When a Si atom (bonded to 1 H at 1.49 Å and 3 O at 1.62 to 1.64 Å; bonded to the added H; 1.5 Å into the amorphous HfO2 from the SiO2/HfO2 interface nearest the channel's upper face) at an O vacancy with added H (charge +1; at the SiO2/HfO2 interface nearest the channel's upper face) in a stack of La-doped HfO2/SiO2 on Si(001) is calculated with HSE06 ΔSCF (remark: atoms' shifts narrowly missed their lab check; one small model of the interface; includes a wider rearrangement of the stack; atoms move off their sites; the frozen core made Si's shifts 12% too large in test molecules; includes this model's interface dipole), the core-level Si 2p binding-energy shift (relative to the mean line inside the Si without the defect) is 2.79 eV.
We ran ωB97X-D3(BJ) on the transition state of the gas-phase protolysis BI(CH3)2 + HI → BI2CH3 + CH4 (singlet path) and found that its H-C distance (forming bond) is 1.46 Å and its H-C Mayer bond order (forming bond) is 0.28.
We ran RPBE//r²SCAN+rVV10 on the reaction I* + H* → HI(g) (recombinative desorption) at neighbouring atoms of two dimers in one row (Ge-I and Ge-H) on (001)-(2×1) surface of Ge, clean away from the reaction site (2.56 nm² slab cell) (remark: not checked against measurements) and found that its reaction energy (to the separated products) is 1.35 eV.
We ran r²SCAN+rVV10 on Ru substituting for Al at the coincidence interface of Al₃Sc(111) with two sheets of graphene (a single solute atom per 0.87 nm², 3:16 in-plane cell ratio, misoriented by 30°, graphene strained 1.8%/1.8%) (remark: not checked against measurements; an idealized interface, with no sites tried inside the graphene; a lower, rearranged form isn't counted) and found that its free-surface segregation energy from a substitutional site in bulk Al3Sc (negative if bound) (solute on the Al3Sc fracture surface) is 0.44 eV.
We ran r²SCAN with HSE06 band edges on interstitial Ag in rhombohedral YOF (R-3m) (with the pure elements as reservoirs) (remark: a lower state may be missing; not checked against measurements) and found that its formation energy with Fermi level in mid gap is 4.05 eV and its most stable charge with Fermi level in mid gap is 1 e.
We ran DFT (PBEsol) on the band of the Si-O stretch of OH bonded to Si (mixed with the wag of CH2 bonded to C and Ru; motion of the slab's own bonds; the higher in wavenumber of 2 such; one mode per cell) at the reacting site after the step O-H* + Ru(EtCp)(dmpd) → O-Ru(dmpd)* + EtCpH (dmpd = 2,4-dimethylpentadienyl) on OH-terminated α-cristobalite SiO₂(101) with 4.9 single Si-OH groups per nm² (lateral cell size 1.6 nm²) (remark: not checked against measurements; the product may have lower forms) and found that its infrared intensity (per cell, field normal to the surface) is 9.6 km/mol.
We ran r2SCAN meta-GGA on an In atom (neighbours O at 2.05, 2.15 and 2.30 Å; nearest metal Ga at 3.18 Å; 3.12 Å from the defect) with the most spin in its sphere at an O vacancy holding one H (charge 0; as H on metal; the missing O was bonded to 3 In and 1 Ga; nearest metals Ga at 2.1 Å, In at 2.5 Å, In at 2.7 Å, In at 3.2 Å and In at 3.2 Å) in In-Ga-O in the amorphous phase (In:Ga at. ratio 1:1) (remark: not checked against measurements; a learned potential made the glass; this method's Ga and In couplings were 30 to 70% too small in two measured radicals; the isotropic part lacks core polarization; this form is never the stable one in HSE06) and found that its isotropic ¹¹⁵In hyperfine coupling is 6990 MHz, its principal ¹¹⁵In hyperfine value (smallest in size) is 6888 MHz, its principal ¹¹⁵In hyperfine value (middle in size) is 6889 MHz and its principal ¹¹⁵In hyperfine value (largest in size) is 7192 MHz.
When a nitrogen dangling bond with three Ga neighbours plus an added F atom, near the interface of an Al₂O₃ on GaN(0001) stack (interface 2 (Al₂O₃ on N-polar GaN(0001̄)), 1.3 Å into the GaN) is calculated with HSE06 hybrid DFT (remark: one site in one model; the site was built around H, so may be tight; a lower structure may be missing; the passivant doesn't stay bonded at the defect; the defect moves or rebonds away from this site; not checked against measurements), the passivation reaction energy (negative if exothermic) exchanging atoms with F2 molecules (Fermi level at mid-gap of GaN) is -1.74 eV and the passivation reaction energy (negative if exothermic) from HF, releasing 1/2 H2 (Fermi level at mid-gap of GaN) is 1.16 eV.
We ran HSE06 hybrid DFT on the In-Pt pair (In_Si–Pt_Si) in Si-I (charge 0, spin 1/2, about Cs symmetry, nucleus: Si with 4 Si at 2.34 to 2.36 Å, 6.13 Å from the atom with the most spin, mean of 2 alike) and found that its net spin on the atom (in its Voronoi cell) is 0.037 electrons, its net s spin on the atom (in its PAW sphere) is 0.003 electrons, its net p spin on the atom (in its PAW sphere) is 0.014 electrons and its net d spin on the atom (in its PAW sphere) is 0.002 electrons.
We ran optB88-vdW//rev-vdW-DF2 on the dissociation of adsorbed SiClI to adsorbed SiCl and I on Sc/Si-terminated ScSi(010) (unit cell with c < a < b) (remark: not checked against measurements; a bond is so stretched that an adsorbate may be little more than its pieces) and found that its reaction energy (each species adsorbed separately) is -1.56 eV.
When the reaction Si2H6* → SiH3SiH2* + H* on Ni-terminated δ-Ni2Si(100) (axes b < a < c) precovered with 2.9 PF3 per nm² (1.05 nm² cell) is calculated with optB88-vdW//rev-vdW-DF2 (remark: not checked against measurements; the layer rearranges into a higher form than its reference, and a lower one may exist; it may split as it lands), the reaction energy (each species adsorbed separately) is -0.14 eV.
We ran LAK on r²SCAN geometries on an O atom (bonded to 3 In and 1 Zn; 3.59 Å from the defect) at an O vacancy (charge +2; the missing O was bonded to 2 In and 2 Zn; nearest metals In at 2.4 Å, In at 2.7 Å, Zn at 2.7 Å, Zn at 2.7 Å and Zn at 2.7 Å) in In-Zn-O in the amorphous phase (In:Zn at. ratio 1:1) (remark: such values missed their lab check; a learned potential made the glass) and found that its quadrupole coupling C_Q of ¹⁷O is 0.79 MHz.